First-principles data

Q: What does PBEsol + defect scattering theory give for HfSi (space group Pnma) (remark: not checked against measurements; this defect holds the excess only above a site fraction of about 1e-12 at 400 °C; only the initial slope, as a whole at.% may add far less; spin-orbit coupling would change it)?
A: The off-stoichiometry residual resistivity coefficient per at.% Si excess, for Si atoms occupying Hf sites at low defect concentration is 51.5 micro-ohm cm.

Task: estimate the r2SCAN+rVV10 result for CH3COOH/MgO(100) (clean surface) (coverage 0.71 per nm², intact) (remark: at best metastable, as a reacted form is lower in r2SCAN+rVV10).
Answer: adsorbate charge state from Bader charge analysis (net charge, electron gain negative) -0.04 e and adsorption-induced change in vacuum level, ΔE_vac -0.54 eV

Task: estimate the DFT (r2SCAN) result for a nearest-neighbor In(Si)–V(Si) pair in diamond cubic silicon (in its lowest form at each charge).
Answer: relaxation volume for q = +1, EF at the VBM -11.0 Å3, Ω_rel for q = +1 with EF at the conduction-band minimum -13.9 Å3, linear strain dependence of the formation energy under in-plane biaxial tension on (001), defect charge +1, Fermi level pinned at the valence band edge 85 meV/%, dE_f/dε for uniaxial stress ∥ [110] (ε > 0 in tension, q = +1, EF = E_VBM, min. over orientations) -1 meV/% and max ∂E_form/∂ε for [110] uniaxial stress, tension positive, maximum taken over orientations, charge state q = +1, εF = VBM 80 meV/%

Task: estimate the ωB97M-V//ωB97X-D3(BJ) result for gaseous TaS2⁻ (anion of: tantalum disulfide) (remark: spin-contaminated).
Answer: spin multiplicity of the ground state 1

Q: What does PW6B95-D3(BJ)//ωB97X-D3(BJ) give for the gas-phase ligand exchange via proton transfer TiF4 + CH3CH(CH3)OH → Ti(CH3CH(CH3)O)F3 + HF (remark: the same calculation in ωB97M-V missed its lab check on activation energies)?
A: The activation enthalpy at 298 K relative to the separated reactants on the singlet surface is 14.5 kJ mol⁻¹.

Q: What does transition-state theory on rev-vdW-DF2//r2SCAN+rVV10 (no better than guessing on published processes) give for the initial uptake of tetrakis(tert-butoxo)hafnium after the inhibitor acetic acid (100 Pa; a layer with a one-molecule gap in each cell wherever it stays) on bare Cu(111) surface versus an amorphous Si3N4 surface with 4.3 NH2 per nm² and 4.3 NH per nm² (precursor at 10 Pa) (remark: this method missed its lab check on sticking probabilities; first steps on ideal surfaces, not a film's selectivity; one patch of a glass that a learned potential made; the limits are for a further step that takes 1 s or no time; the slab has a lower form; this approach missed its lab check on selectivity; uptake on Cu(111) is rough)?
A: The lower bound on the orders of magnitude by which uptake is faster on Cu(111) than on Si3N4 at 350 °C is 13.0 and the upper estimate of log10 of the uptake rate on Cu(111) relative to Si3N4 at 350 °C is 17.3.

Q: What does DD-PBE0 on HSE06 geometries give for the point defect Zn(Ga) in beta-gallium oxide (space group C2/m, no. 12) (charge +1, spin 1, on the Ga site with 4 O at a mean 1.84 Å, about Cs symmetry, nucleus: Ga with 6 O at 1.92 to 2.06 Å, 2.04 Å from the atom with the most spin, mean of 2 alike) (remark: the sign means little, as η is near 1)?
A: The ⁶⁹Ga quadrupole coupling constant is 11.7 MHz.

Q: What does transition-state theory with Eckart tunneling on ωB97M-V//ωB97X-D3(BJ) give for the gas-phase ligand-exchange reaction HfF4 + Si2H6 → HfHF3 + SiH3SiH2F (remark: not checked against measurements)?
A: The log₁₀ of the second-order rate constant (cm³ molecule⁻¹ s⁻¹) in the infinite-pressure limit at 100 °C is -26.6, the log₁₀ of the second-order rate constant (cm³ molecule⁻¹ s⁻¹) in the infinite-pressure limit at 200 °C is -24.0, the log₁₀ of the second-order rate constant (cm³ molecule⁻¹ s⁻¹) in the infinite-pressure limit at 300 °C is -22.2 and the log₁₀ of the second-order rate constant (cm³ molecule⁻¹ s⁻¹) in the infinite-pressure limit at 400 °C is -21.0.

Task: estimate the r2SCAN+rVV10//rev-vdW-DF2 result for CH3NH2(a) → CH2NH2(a) + H(a) on the Si-terminated (110) face of Mo3Si (remark: not checked against measurements).
Answer: ΔrE for separately adsorbed species 0.40 eV

Task: estimate the r2SCAN+rVV10 result for rutile-phase TiO2 containing 1 Ba in place of Ti and 1 vacant O site per 16 formula units (lowest arrangement found, stress-free, space group P1, the ideal rutile cell's axes a ≤ b) (remark: not checked against measurements; the rutile cell is partly reconstructed; the rutile cell can't hold a distortion that may lower it).
Answer: unit-cell dimension a 4.580 angstrom, b 4.706 angstrom, lattice parameter c 2.978 angstrom, unit-cell volume per formula unit (V/Z) 32.08 Å3 and largest departure of a unit-cell angle from 90° 1.2 °

Q: What does B2GP-PLYP-D3(BJ)//ωB97X-D3(BJ) give for the gas-phase dissociative ionization e⁻ + AlMe(acac) → Al(acac) + CH3⁺ + 2 e⁻ (acac: acetylacetonato) (remark: not checked against measurements)?
A: The reaction threshold energy from thermochemistry at 0 K is 11.67 eV.

Task: estimate the PBE0-D3(BJ)//ωB97X-D3(BJ) result for the gas-phase ion-pair formation e⁻ + TiCp(NH2) → Ti(NH2)⁺ + Cp⁻ + e⁻ (remark: not checked against measurements).
Answer: reaction threshold energy from thermochemistry at 0 K 8.86 eV

Task: estimate the RPBE result for TaN (space group P-6m2) (WC-type structure, in compression along [2-1-10], other stresses relaxed) (remark: not checked against measurements; in r2SCAN an instability sets in before the peak).
Answer: ideal compressive strength σc (first local maximum in true stress) 268.5 GPa and engineering compression strain ε_peak corresponding to the peak stress 22.6 %

Task: estimate the a collision-limit estimate on PBE0-D3(BJ) result for the gas-phase reaction WCl3(NMe2)3 → WCl3(NMe2)2 + NMe2 (remark: not checked against measurements).
Answer: log10 of an upper bound on the high-pressure rate constant in s⁻¹ at 200 °C 0.0, log10 of an upper bound on the high-pressure rate constant in s⁻¹ at 300 °C 3.6 and log10 of an upper bound on the high-pressure rate constant in s⁻¹ at 400 °C 6.0

Task: estimate the r2SCAN on HSE06 geometries result for a vacancy of C next to interstitial H in 3C-SiC (space group F-43m) (3C polytype, charge 0, spin 1/2, about C2v symmetry, nucleus: Si with 4 C at 1.89 Å, 3.01 Å from the atom with the most spin, mean of 2 alike) (remark: the isotropic part lacks core polarization).
Answer: isotropic hyperfine constant a(²⁹Si) -22.7 MHz and axial spin-dipolar term b of the ²⁹Si A-tensor (A∥ = a_iso + 2b) -2.27 MHz

Task: estimate the r2SCAN+rVV10 result for tetragonal (P4mm) KNbO3(001) sandwiched between VO2-terminated SrVO3(001) electrodes under short-circuit conditions (17 cation planes thick, ending in KO, cubic perovskite SrVO3 strained to fit the film, abrupt single-domain model, planes counted from the interface that the polarization points away from) (remark: not checked against measurements).
Answer: average Bader charge of the cations in cation plane 7 0.83 e, average Bader charge of the cations in cation plane 8 2.85 e, average Bader charge of the cations in cation plane 9 0.83 e, average Bader charge of the cations in cation plane 10 2.85 e, average Bader charge of the cations in cation plane 11 0.83 e and average Bader charge of the cations in cation plane 12 2.85 e

Task: estimate the HSE06 ΔSCF on r2SCAN+rVV10 geometries result for a C atom (in a molecule with no bond to the surface; bonded to 3 H and C) of intact adsorbed BuSH on α-cristobalite SiO2 (101) with silanol number αOH = 4.9 nm⁻² (single silanols) (coverage 0.61 per nm²) (remark: not checked against measurements).
Answer: core-level C 1s binding-energy shift (relative to C bonded to 3 H and C in gaseous BuSH) -0.71 eV

Q: What does LDA on r2SCAN+rVV10 geometries give for w-AlP with a 180° domain wall on (21-30) (an IDB* with a kink every 2½ cells, whose step moves those kinks) (remark: not checked against measurements)?
A: The areal energy density of the domain wall is 238.9 mJ/m² and the domain-wall sideways-motion barrier per unit area (entire wall advancing one step) is 155.6 mJ/m².

Task: estimate the transition-state theory on optB88-vdW//r2SCAN+rVV10 result for tricarbonyl(cycloheptatriene)molybdenum adsorbed on a full inhibitor layer of butylphosphonic acid (bound by BuPO3H2 → PC4H10O3* + ½ H2; 5.9 per nm²) on clean Mo(110) (1.54 nm² cell) (remark: not checked against measurements; with estimated vibrations).
Answer: 150 °C rate constant for desorption as the intact molecule, as log10(k/s⁻¹) 11.8 and 250 °C rate constant for desorption as the intact molecule, as log10(k/s⁻¹) 13.0

Task: estimate the r2SCAN-D4//ωB97X-D3(BJ) result for the gas-phase dissociative ionization e⁻ + GeCpCl3 → GeCpCl2⁺ + Cl + 2 e⁻ (remark: not checked against measurements).
Answer: reaction threshold energy from thermochemistry at 0 K 10.92 eV

Q: What does r2SCAN-D4//ωB97X-D3(BJ) give for the gas-phase ligand-exchange reaction HfCl4 + Si2H6 → HfHCl3 + SiH3SiH2Cl (remark: not checked against measurements; the saddle lies below the separated products)?
A: The activation enthalpy at 298 K relative to the separated reactants on the singlet surface is 110.9 kJ mol⁻¹.

Q: What does binary-encounter-Bethe (BEB) theory on Hartree-Fock orbitals with an ωB97M-V threshold give for gaseous InH(OH)2 (name: hydridodihydroxoindium) (remark: not checked against measurements)?
A: The total electron-impact ionization cross section Q_ion(12 eV) is 0.0989 Å², the total electron-impact ionization cross section Q_ion(15 eV) is 0.743 Å², the total electron-impact ionization cross section Q_ion(20 eV) is 2.24 Å², the total electron-impact ionization cross section Q_ion(30 eV) is 4.46 Å², the total electron-impact ionization cross section Q_ion(50 eV) is 6.78 Å² and the total electron-impact ionization cross section Q_ion(70 eV) is 7.59 Å².

Task: estimate the ωB97M-V//ωB97X-D3(BJ) result for the electron-induced dipolar dissociation of gaseous IrClBr into Br⁻ and IrCl⁺ (remark: not checked against measurements).
Answer: reaction threshold energy from thermochemistry at 0 K 9.11 eV

Task: estimate the HISS result for an O vacancy near the interface in HfO2/SiO2/Si(001) (1.3 Å into the amorphous SiO2 from interface 4, the lower (001) face of Si against SiO2, at a site bonded to 2 Si, Fermi level at the VBM of Si, against O2 molecules) (remark: one site in one model; not checked against measurements).
Answer: formation energy of the +2 charge state 6.52 eV, formation energy of the +1 charge state 6.79 eV and formation energy of the 0 charge state 6.02 eV

Q: What does PBEsol on r2SCAN geometries give for a lattice C atom given an initial recoil energy in cubic C (carbon) (space group Fd-3m, no. 227) (bonded to 4 C, 184-atom cell at 0 K, kicked along [-0.04 -0.73 1], 35° from pointing at a bonded neighbour, on a line that passes 0.4 Å from the C atom 2.5 Å ahead, one trajectory after a recoil of 27.1 eV) (remark: not checked against measurements)?
A: The total formation energy of the relaxed residual defects is 7.02 eV.

Q: What does r2SCAN+rVV10 give for wurtzite Al0.83Sc0.17N with Ga on 50% of the cation sites (stress-free, one quasi-random Ga24Al16Sc8N48 cell, single domain) (remark: not checked against measurements)?
A: The stiffness coefficient C11 is 331 GPa, the stiffness coefficient C12 is 142 GPa, the stiffness coefficient C13 is 119 GPa, the stiffness coefficient C33 is 309 GPa and the stiffness coefficient C44 is 93 GPa.

Q: What does r2SCAN with a full core hole give for an O atom (neighbours Ga at 1.84 Å (which has 4 O), Ga at 1.88 Å (4 O), Zn at 1.98 Å (4 O); 3.63 Å from the defect) at an O vacancy (charge 0; the missing O was bonded to 2 Ga and 1 Zn; nearest metals Ga at 1.3 Å, Ga at 1.3 Å, Zn at 3.0 Å, Zn at 3.0 Å and Zn at 3.5 Å) in amorphous 1:3:6 indium-gallium-zinc oxide (1 eV broadening, energy scale calibrated to ZnO's measured peak) (remark: such values missed their lab check; a learned potential made the glass; includes a lasting rearrangement of the glass)?
A: The oxygen K-edge XAS onset (0.25 Mb cross-section threshold) is 532.71 eV, the centroid energy of the O K-edge absorption spectrum between 528 and 548 eV is 538.77 eV, the photon energy of the 1st of 3 absorption maxima at the oxygen K edge is 534.8 eV, the hν at the 2nd of 3 O K-edge absorption maxima is 537.6 eV and the O K-edge absorption peak energy (3rd of 3 peaks) is 546.3 eV.

Task: estimate the DFT (PBEsol) result for complex of one Zr atom on an Si site and one Si vacancy in orthorhombic ZrSi (zirconium monosilicide) (space group Cmcm, no. 63) (remark: not checked against measurements).
Answer: E_bind (Si vacancy and Zr on Si's site, > 0 is attractive) 1.75 eV

Task: estimate the PBEsol + Boltzmann transport with a constant mean free path result for orthorhombic LuNiC2 (space group Amm2, no. 38) (r2SCAN structure, axes a < b < c) (remark: not checked against measurements; the lattice has imaginary phonons at 295 K in one or more functionals).
Answer: Δρ⊥/ρ0 (orbital, averaged over three axes, Bλ = 100 T·nm) 0.47 %, Δρ⊥/ρ0 (orbital, averaged over three axes, Bλ = 1000 T·nm) 21 %, longitudinal orbital MR (three-axis average, field × mean free path = 100 T nm) 0.21 % and longitudinal orbital MR (three-axis average, field × mean free path = 1000 T nm) 12 %

Task: estimate the r2SCAN + Landauer transport result for the fcc Rh(111) / 4 atomic planes of fcc Al(111) / fcc Rh(111) junction (listed from the bottom up, strained by up to 3.2%, close-packed rows parallel, the two leads aligned) (remark: this method missed its lab check on sharp joins of pure metals; an idealized interface; it has moments that may be an artifact).
Answer: ASR (area-specific resistance) 0.937 fΩ m², mean probability of electron backscattering at the interface 67.2 % and Landauer conductance per unit area 0.7169 ×10¹⁵ S/m²

Task: estimate the ωB97M-V//ωB97X-D3(BJ) result for the HCO⁺ + H + 2e⁻ channel in electron ionization of gaseous HCHO (remark: not checked against measurements).
Answer: reaction threshold energy from thermochemistry at 0 K 11.90 eV

Q: What does DFT (PBEsol) give for magnesium- and hafnium-codoped wurtzite AlN, with 16.7% and 16.7% of cation sites occupied, respectively (stress-free, one quasi-random Al32Mg8Hf8N48 cell) (remark: the same calculation in HSE06 missed its lab check)?
A: The computed E_gap (counting any defect levels) is 2.26 eV.